Pd3 Sc2 Ti1 [Cmmm, #65]; rMS-RPBEl; DOS near EF (about ±0.2 eV) 0.694 states/eV per atom
33R-SiC [R3m, #160], +1% biaxial strain in the (11-20) plane, other dimensions held; GGA-PBEsol; average distance from each atom to its closest neighbor 1.894 Å; smallest first-neighbour distance of carbon 1.893 Å; longest center-to-vertex distance in the C coordination polyhedron 1.911 Å
Ba1 Mn2 Sn2 [I4/mmm, #139], +0.75% shear strain between [100] and [001]; GGA-PBEsol (remark: doubtful: a reported test of magnetic order or of stability may not show what is said of it; without LO-TO splitting); highest Γ-point phonon frequency 215 cm^-1
Cu1 Pb1 Ti2 [P4/mmm, #123]; AM05; minimum optical phonon frequency ω_min at the Γ point (imaginary modes negative) 105.4 cm^-1
C1 Ga1 La2 Ni1 [P4/mmm, #123]; GGA-PBEsol; formation enthalpy -0.32 eV per atom
Cs1 F6 Ge1 Li1 [P312, #149], +3% biaxial strain in the (0001) plane; GGA-PBEsol; volume per atom 17.5 A^3/atom
Re3Si4 [I4/mmm], at 4 GPa; r²SCAN; relative volume change -1.407 %
B1 Rh6 Ti2 [Fm-3m, #225]; HISS; DOS near EF (about ±0.2 eV) 0.387 states/eV per atom